Computed values

DFT-PBEsol gives TiZr3Rh4 [Pmmm] a heat of formation of -0.73 eV/atom. DFT (r2SCAN) predicts that AgBC4P4 [P-43m] has a heat of formation of 0.94 eV/atom. DFT (r2SCAN) gives Pb2SnZnS4 [Pm] a heat of formation of -0.59 eV/atom. hybrid DFT (HSE06) predicts that NiCo2CuAl4 [R-3m] (remark: doubtful: it includes the strain energy of another functional's geometry) has a heat of formation of -0.39 eV/atom. rev-vdW-DF2 predicts that 1T-NbSe2 [P-3m1] has a heat of formation of -0.85 eV/atom. hybrid DFT (HSE06) gives ScAu2Zn [Fm-3m] a heat of formation of -0.63 eV/atom. SevenNet-0 (machine-learned potential) predicts that Ag4La3SbO4S4 [I4mm] has a heat of formation of -1.66 eV/atom. PBEsol+D3(BJ) gives Cd2AlIn3S8 [R-3m] (remark: doubtful: it includes the strain energy of another functional's geometry) a heat of formation of -0.80 eV/atom.